Calculated properties

gaseous Co(vtms)(CO)(NO) (name: carbonyl(nitrosyl)(vinyltrimethylsilane)cobalt) was studied in G0W0@ωB97X-D3(BJ)//ωB97X-D3(BJ) (remark: not checked against measurements; spin-contaminated), where its binding energy of occupied level 31 (counted from the highest, with levels of like energy grouped) equals 19.1 eV, its binding energy of occupied level 32 (counted from the highest, with levels of like energy grouped) equals 19.3 eV, its binding energy of occupied level 33 (counted from the highest, with levels of like energy grouped) equals 20.6 eV, its binding energy of occupied level 34 (counted from the highest, with levels of like energy grouped) equals 22.1 eV, its binding energy of occupied level 35 (counted from the highest, with levels of like energy grouped) equals 22.2 eV and its binding energy of occupied level 36 (counted from the highest, with levels of like energy grouped) equals 23.0 eV.
gaseous CoCp(vtms) (name: (cyclopentadienyl)(vinyltrimethylsilane)cobalt) was studied in G0W0@ωB97X-D3(BJ)//ωB97X-D3(BJ) (remark: not checked against measurements), where its binding energy of occupied level 31 (counted from the highest, with levels of like energy grouped) equals 16.0 eV, its binding energy of occupied level 32 (counted from the highest, with levels of like energy grouped) equals 17.2 eV, its binding energy of occupied level 33 (counted from the highest, with levels of like energy grouped) equals 17.7 eV, its binding energy of occupied level 34 (counted from the highest, with levels of like energy grouped) equals 18.9 eV, its binding energy of occupied level 35 (counted from the highest, with levels of like energy grouped) equals 21.9 eV and its binding energy of occupied level 36 (counted from the highest, with levels of like energy grouped) equals 22.2 eV.